DFT results

- FeIr6Al (P4/mmm), spins 120° spiral: DFT (LDA) (remark: doubtful) energy difference E − E(ferromagnetic start) -26.83 meV per Fe atom